formula & space group & system & theory & remark & result \\
\hline
adsorbed Sn cluster of size n = 6 on W(110) & - & unreacted with the surface & r2SCAN+rVV10 & this method missed its lab check; a larger cell may hold a lower, longer shape & energy of the heaped or upright form less the flat-lying form 1.41 eV \\
InGaZnO$_{4}$ in a low-density amorphous state at 4.75 g/cm³ & - & O atom (neighbours Ga at 1.82 Å (which has 4 O), Zn at 1.95 Å (4 O), In at 2.02 Å (6 O), In at 2.61 Å (6 O); 3.82 Å from the defect) at an O vacancy (charge +2; the missing O was bonded to 1 In, 1 Ga and 1 Zn; nearest metals Zn at 2.3 Å, In at 3.3 Å, Ga at 3.3 Å and In at 3.6 Å) & r2SCAN ΔSCF & not checked against measurements; a learned potential made the glass; without the cell's charged background, about 0.2 eV higher per unit of positive charge & O 1s binding energy relative to the average for oxygen in the defect-free film 0.09 eV \\
θ-CuAl2 & I4/mcm & Mg on Al's site & RPBE & not checked against measurements & minimum principal component of the elastic dipole tensor (positive = expansive) 2.0 eV; median of the three elastic dipole tensor eigenvalues (positive when the crystal tends to expand) 2.3 eV; largest principal value of the elastic dipole tensor (positive for lattice expansion) 3.5 eV \\
aqueous conversion of [Hf(C10H12N2O8)(H2O)2] (dodecahedral, singlet, ligand bound by 2 amine N and 4 carboxyl O) to [Hf(C10H12N2O8)(H2O)] (pentagonal bipyramidal, singlet, ligand bound by 2 amine N and 4 carboxyl O) & - & balanced by liquid water; ligand, in any protonation state: ethylenediaminetetraacetate & r2SCAN-D4/SMD//B3LYP-D4 with no outer waters & not checked against measurements & change in standard Gibbs free energy at 25 °C 17.4 kJ/mol \\
gas-phase dissociative attachment (e + SiF(OH)$_{2}$ → OH⁻ + SiF(OH)) & - & - & CCSD(T)//ωB97X-D3(BJ) & not checked against measurements & 0 K thermochemical threshold energy 1.61 eV \\
Ru(0001), with a quarter layer of O in hcp hollows (2×2) & - & reaction SiMe3(NMe2) → SiMe3* + NMe2* (SiMe3(NMe2) = (dimethylamino)trimethylsilane), 1.01 nm² cell & r2SCAN+rVV10 & this method missed its lab check on barriers; a higher saddle may lie on the way & activation barrier from the adsorbed state 0.59 eV; transition-state energy referenced to the reactants at infinite separation -0.62 eV \\
a C dangling bond (backed by three C, a C on a Si site of the top layer) with added OH near the interface of SiO2 on the polar faces of 4H-SiC (model 4) & - & 1.1 Å into the 4H-SiC from interface 1, the Si face, (0001), of 4H-SiC against SiO2 & DFT-r2SCAN & one site in one model; the site was built around H, so may be tight; a lower structure may be missing; not checked against measurements & passivation reaction energy (negative if exothermic) exchanging atoms with O2 molecules and H2 molecules (Fermi level at mid-gap of 4H-SiC) -3.31 eV; passivation reaction energy (negative if exothermic) from H2O, releasing 1/2 H2 (Fermi level at mid-gap of 4H-SiC) -0.83 eV \\
zinc-blende InAs & F-43m & Ba on In's site & r2SCAN+rVV10 & - & N$_{unpaired}$ (q = +1) 0.0; N$_{unpaired}$ (q = 0) 1; Ba site-projected magnetic moment inside the PAW augmentation sphere, defect charge 0 0.03 Bohr magnetons \\
clean NiSi(010) surface (indexed in Pnma with b as the shortest axis) & - & surface Ni atom (bonded to 4 Si, and to C of the adsorbate; level with the adsorbate-free surface's top heavy atom) beside reacted acetic acid (split into C2H3O (on Ni and Si) and OH (on Si)), adsorbed at an areal density of 0.89/nm² & PBEsol ΔSCF on r2SCAN+rVV10 geometries & its lab check passed, but had no case like this; the thin slab distorts; the surface is metastable, as it has a lower form; other products may be lower & Ni 2p3/2 binding energy shift relative to the substrate peak -0.75 eV \\
β-silicon nitride & - & Zn$_{Si}$, defects of charge -2 at 1×10²⁰ cm⁻³, no scattering by free electrons or holes, mean over crystal directions & HSE06 (partly with r2SCAN force constants) + T-matrix and Boltzmann transport & the same calculation in r2SCAN missed its lab check on dopants that give free carriers; may not be converged in the phonon mesh; this method makes the pure crystal's conductivity far too high & κ$_{L}$ (300 K, defect mass perturbation only) 133 W/m-K \\
hydroxylated monoclinic HfO2(-111), with 2.3 terminal OH and 2.3 bridging OH per nm² & - & C atom (in C12H30HfN3; bonded to 3 H and C; one of 6 alike) of the adsorbed product of the step O-H* + Hf(NEt2)4 → O-Hf(NEt2)3* + HNEt2, coverage 0.76 per nm² & r2SCAN on r2SCAN+rVV10 geometries & the product may have lower forms & Bader effective charge of carbon in the ground state -0.02 e; Bader charge on C in the core-hole state, including the charge of the hole -1.12 e; change in adsorbate Bader electron population from the ground state to the core-hole state (overestimates electron transfer) 0.14; spread of initial-state C 1s binding-energy shifts over like sites (maximum minus minimum) 0.38 eV \\
gas-phase HfI$_{4}$ + Si$_{2}$H$_{6}$ ligand-exchange product complex before dissociation into HfHI$_{3}$ and SiH$_{3}$SiH$_{2}$I & - & spin singlet & ωB97X-D3(BJ) & - & length of the Hf–I bond that is cleaved in the reaction 4.85 Å; Mayer bond order (MBO) of the Hf–I bond cleaved during the reaction 0.03; length of the Si–H bond that is cleaved in the reaction 2.23 Å; Mayer bond order (MBO) of the Si–H bond cleaved during the reaction 0.13; d(Hf–H) for the bond formed by the reaction 1.87 Å; Mayer bond index of the Hf-H bond that the reaction creates 0.78 \\